Computed values

tetragonal Mn5 N3 (I4/mmm, #139) by r2SCAN meta-GGA => formation energy per atom -0.5 eV/atom
tetragonal Ge1 P2 Sr1 (I$\bar{4}$2d, #122) by r2SCAN+rVV10 => formation energy per atom -0.7 eV/atom